According to HSE06 hybrid DFT, ReCoSi in P-62m, hexagonal (remark: doubtful: it includes the strain energy of another functional's geometry) has a formation enthalpy of -0.21 eV per atom. At the DFT (PBEsol) level, In₄P₂NSb in Pmm2, orthorhombic shows a formation enthalpy of -0.01 eV per atom. According to r²SCAN+D3(BJ), TaWTiS₆ in Cm, monoclinic has a formation enthalpy of -1.19 eV per atom. At the r2SCAN meta-GGA level, Fe₅Mn₆Ge in Immm, orthorhombic shows a formation enthalpy of 0.06 eV per atom.